Calculated properties

Q: What does DFT (r2SCAN) give for bromine on the sulfur site (BrS) in stannite HgCu2GeS4 [No. 121] (1 in 16)?
A: The length of lattice vector a is 5.524 Å, the lattice constant c is 10.69 Å, the average nearest-neighbor distance at the 4-coordinate dopant site is 2.699 Å and the per-atom volume change ΔV/V_0 is 2.498 %.

Q: What does DFT (r2SCAN) give for gallium on the iron site (GaFe) in FeLaCN [No. 129] (1 in 8)?
A: The length of lattice vector a is 3.642 Å, the lattice constant c is 7.684 Å, the average nearest-neighbor distance at the 4-coordinate dopant site is 2.288 Å and the per-atom volume change ΔV/V_0 is 4.539 %.

Task: estimate the hybrid DFT (HSE06) result for Y2Ge3N4O3 [No. 113].
Answer: length of lattice vector a 7.836 Å, lattice constant c 5.071 Å, ρ 5.329 g/cm³, average nearest-neighbor distance 1.891 Å and minimum distance between any two atoms 1.766 Å

Q: What does DFT (r2SCAN) give for YRhInGa4 [P4/mmm]?
A: The length of lattice vector a is 4.393 Å and the lattice constant c is 6.847 Å.

Q: What does DFT-PBEsol give for gallium on the tin site (GaSn) (site 1 of 3) in Sn5Pd [No. 69] (1 in 20)?
A: The length of lattice vector a is 9.386 Å, the lattice constant b is 9.381 Å, the lattice constant c is 13.21 Å, the average nearest-neighbor distance at the 10-coordinate dopant site is 3.126 Å and the per-atom volume change ΔV/V_0 is -1.834 %.

Q: What does DFT-PBEsol give for Co7Ag5Cu2 [P3m1]?
A: The length of lattice vector a is 2.637 Å and the lattice constant c is 30.11 Å.

Task: estimate the DFT (r2SCAN) result for molybdenum on the palladium site (MoPd) (9-fold site) in Pb2Pd3Te2 [No. 59] (1 in 12).
Answer: length of lattice vector a 5.873 Å, lattice constant b 8.755 Å, lattice constant c 6.691 Å, average nearest-neighbor distance at the 9-coordinate dopant site 2.882 Å and per-atom volume change ΔV/V_0 0.394 %

Q: What does DFT (r2SCAN) give for In3Rh2La3 [No. 157]?
A: The length of lattice vector a is 7.708 Å and the lattice constant c is 3.993 Å.

Task: estimate the DFT (r2SCAN) result for P substituting for Si in Ca3SiO [Imma] (1 in 8).
Answer: length of lattice vector a 6.622 Å, lattice constant b 9.361 Å, lattice constant c 6.650 Å, average nearest-neighbor distance at the 12-coordinate dopant site 3.341 Å and per-atom volume change ΔV/V_0 -0.632 %

Q: What does DFT (r2SCAN) give for zinc on the aluminum site (ZnAl) in AlTiN2 [No. 122] (1 in 8)?
A: The length of lattice vector a is 4.520 Å, the lattice constant c is 8.913 Å, the average nearest-neighbor distance at the 4-coordinate dopant site is 2.039 Å and the per-atom volume change ΔV/V_0 is 0.779 %.

Task: estimate the DFT (r2SCAN) result for Ni7Sn8 [P2/m].
Answer: length of lattice vector a 5.177 Å, lattice constant b 4.070 Å and lattice constant c 12.34 Å

Task: estimate the DFT (r2SCAN) result for selenium on the tellurium site (SeTe) in GaAg3Te4 [No. 121] (1 in 16).
Answer: length of lattice vector a 6.222 Å, lattice constant c 12.59 Å, average nearest-neighbor distance at the 4-coordinate dopant site 2.563 Å and per-atom volume change ΔV/V_0 -1.214 %

Q: What does DFT (r2SCAN) give for silicon on the tellurium site (SiTe) in wurtzite MgTe (1 in 18)?
A: The length of lattice vector a is 4.577 Å, the lattice constant c is 7.413 Å, the average nearest-neighbor distance at the 4-coordinate dopant site is 2.724 Å and the per-atom volume change ΔV/V_0 is -0.552 %.

Task: estimate the DFT (r2SCAN) result for GaIn3N4 [No. 121].
Answer: length of lattice vector a 4.883 Å, lattice constant c 9.720 Å, ρ 6.737 g/cm³, average nearest-neighbor distance 2.041 Å and mean interatomic distance between indium and its 4 nearest neighbouring atoms 2.163 Å

Q: What does DFT-PBEsol give for nitrogen on the oxygen site (NO) (next to 1 Si) in SnGeSi2O8 [No. 81] (1 in 16)?
A: The length of lattice vector a is 5.064 Å, the lattice constant c is 7.788 Å, the average distance from the dopant atom to the nearest neighboring atom is 1.729 Å and the per-atom volume change ΔV/V_0 is 0.653 %.

Q: What does DFT (r2SCAN) give for phosphorus on the sulfur site (PS) in Cu3BaS3 [No. 148] (1 in 12)?
A: The length of lattice vector a is 6.704 Å, the lattice constant c is 22.13 Å, the average nearest-neighbor distance at the 4-coordinate dopant site is 2.276 Å and the per-atom volume change ΔV/V_0 is 0.186 %.

Q: What does DFT (r2SCAN) give for In substituting for Ta (7-fold site) in Ta3B4 [Immm] (16.7% In)?
A: The length of lattice vector a is 3.092 Å, the lattice constant b is 3.358 Å, the lattice constant c is 14.26 Å, the average nearest-neighbor distance at the 7-coordinate dopant site is 2.522 Å and the per-atom volume change ΔV/V_0 is 2.673 %.

Task: estimate the DFT (r2SCAN) result for WNb2ZrN4 [No. 156].
Answer: length of lattice vector a 2.977 Å, lattice constant c 11.28 Å, ρ 9.919 g/cm³, average nearest-neighbor distance 2.181 Å and minimum distance between any two atoms 2.126 Å

Task: estimate the DFT (r2SCAN) result for boron on the carbon site (BC) (next to 3 Mo and 3 Ta) in Mo5Ta2C3N4 [No. 187] (16.7% B).
Answer: length of lattice vector a 2.923 Å, lattice constant c 19.97 Å, average nearest-neighbor distance at the 6-coordinate dopant site 2.278 Å and per-atom volume change ΔV/V_0 0.696 %

Q: What does DFT (r2SCAN) give for AlIn2P2Sb [No. 8] (remark: doubtful: a label or description may not fit the structure that was computed)?
A: The length of lattice vector a is 7.349 Å and the lattice constant c is 4.244 Å.

Q: What does DFT (r2SCAN) give for sulfur on the nitrogen site (SN) (site 6 of 8) in Nb3Ta4ZrN8 [No. 156] (3.12% S)?
A: The length of lattice vector a is 2.992 Å, the lattice constant c is 22.55 Å, the average nearest-neighbor distance at the 6-coordinate dopant site is 2.347 Å and the per-atom volume change ΔV/V_0 is 1.465 %.

Q: What does DFT (r2SCAN) give for Al3Ag3Ti2 [No. 47]?
A: The length of lattice vector a is 4.105 Å, the lattice constant b is 4.188 Å, the lattice constant c is 7.610 Å, the ρ is 6.350 g/cm³, the average nearest-neighbor distance is 2.779 Å and the mean interatomic distance between silver and its 12 nearest neighbouring atoms is 2.862 Å.

Q: What does DFT (r2SCAN) give for Zn2Au10Ga9Sb9 [P31m] (close pair)?
A: The length of lattice vector a is 7.589 Å, the lattice constant c is 13.20 Å and the shortest Zn–Zn distance is 2.720 Å.

Task: estimate the r2SCAN+D3(BJ) result for tantalum on the titanium site (TaTi) in CdI2-type TiTe2 (1 in 9).
Answer: length of lattice vector a 3.766 Å, lattice constant c 6.617 Å, average nearest-neighbor distance at the 6-coordinate dopant site 2.783 Å and per-atom volume change ΔV/V_0 0.284 %